r2SCAN+rVV10 run on a-SiO2 surface at a coverage of 4.1 OH/nm², band of the symmetric C-H stretch of CH3 bonded to C (3 modes per cell) at the reacting site before the step O-H* + O-Hf(NEtMe)3* → (O)2Hf(NEtMe)2* + HNEtMe (earlier: Hf(NEtMe)4 binds at O-H and loses NEtMe as HNEtMe), 1.5 nm² surface cell (remark: one small patch, and a learned potential made the glass) finished: mean bond length ⟨r⟩ of the stretching bonds = 1.095 Å, bond-projected interatomic force constant in Cartesian coordinates = 29.4 eV/Å²
PBEsol run on hydroxylated monoclinic HfO2(-111), with 2.3 terminal OH and 2.3 bridging OH per nm², band of the antisymmetric Mo-C stretch of C bonded to Mo and O (mixed with the skeletal bend at Hf bonded to seven O; the higher in wavenumber of 2 such; 2 modes per cell) at the reacting site after the step Mo(CO)6 → Mo(CO)5* + CO, 1.3 nm² cell (remark: the product may have lower forms) finished: mean bond length ⟨r⟩ of the stretching bonds = 1.983 Å
r2SCAN+rVV10 run on otherwise chlorine-saturated 2×1 silicon (001) surface, band of the Si-H stretch of SiH bonded to three Si (one mode per cell) at the reacting site after the step H2Se(g) → SeH* + H* (at the two atoms of one dimer (bare Si and bare Si)), 2.4 nm² surface cell (remark: the product may have lower forms) finished: mean bond length ⟨r⟩ of the stretching bonds = 1.488 Å, bond-projected interatomic force constant in Cartesian coordinates = 16.6 eV/Å²
rev-vdW-DF2 run on NH2/H-terminated AlN(10-10) (one NH2 on each surface Al, one H on each surface N), band of the symmetric N-H stretch of weakly hydrogen-bonded NH2 bonded to Al (6 modes per cell) at the reacting site before the step N-H* + MoO2Cl2 → N-MoO2Cl* + HCl, 0.9 nm² surface cell finished: mean bond length ⟨r⟩ of the stretching bonds = 1.025 Å
r2SCAN+rVV10 run on β-Si3N4(0001) with 6.0 NH2 and 6.0 NH per nm², band of the antisymmetric C-H stretch of CH3 bonded to N (2 modes per cell) at the reacting site after the step N-H* + SiMe3(NMe2) → N-SiMe2(NMe2)* + CH4, 1.5 nm² cell (remark: the product may have lower forms) finished: mean bond length ⟨r⟩ of the stretching bonds = 1.092 Å, bond-projected interatomic force constant in Cartesian coordinates = 29.9 eV/Å²
r2SCAN+rVV10 run on bare Ge(001)-2×1, band of the antisymmetric Si-H stretch of SiH2 bonded to Ge and Si (one mode per cell) at the reacting site after the step Si2H6(g) → Si2H5* + H* (at neighbouring atoms of two dimers in one row (bare Ge and bare Ge)), 2.6 nm² surface cell (remark: the product may have lower forms) finished: mean bond length ⟨r⟩ of the stretching bonds = 1.486 Å, bond-projected interatomic force constant in Cartesian coordinates = 16.6 eV/Å²
r2SCAN+rVV10 run on fluorinated wurtzite ZnO(10-10), with 11.9 F per nm², band of the antisymmetric Zn-O stretch of O bonded to four Zn (mixed with the skeletal bend at Zn bonded to two F and two O; skeletal bend at Zn bonded to F and three O; 8 modes per cell), 1.3 nm² surface cell finished: mean bond length ⟨r⟩ of the stretching bonds = 1.954 Å, bond-projected interatomic force constant in Cartesian coordinates = 6.7 eV/Å², contribution of the assigned motion to the band = 56 %
r2SCAN+rVV10 run on fluorinated hexagonal La2O3(0001), with 15.0 F per nm², band of the La-F stretch of F bonded to three La (one mode per cell), 1.2 nm² surface cell (remark: one of several forms of this termination) finished: mean bond length ⟨r⟩ of the stretching bonds = 2.421 Å, bond-projected interatomic force constant in Cartesian coordinates = 3.3 eV/Å²
PBEsol run on OH-terminated α-Al2O3(0001) with 15.3 bridging OH nm⁻², band of the Al-O stretch of OH bonded to two Al (mixed with the bend of OH bonded to two Al; 2 modes per cell) at the reacting site after the step O-H* + O-MoF5* → (O)2MoF4* + HF (earlier: MoF6 binds at O-H and loses F as HF), 1.4 nm² surface cell (remark: the product may have lower forms) finished: mean bond length ⟨r⟩ of the stretching bonds = 1.804 Å
rev-vdW-DF2 run on hydroxylated bixbyite-phase In2O3(111) with 3.4 × 10¹⁴ bridging OH per cm², band of the Hf-O stretch of O bonded to Hf and three In (mixed with the skeletal bend at In bonded to six O; one mode per cell) at the reacting site after the step O-H* + HfCl4 → O-HfCl3* + HCl, 1.8 nm² surface cell (remark: the product may have lower forms) finished: mean bond length ⟨r⟩ of the stretching bonds = 1.954 Å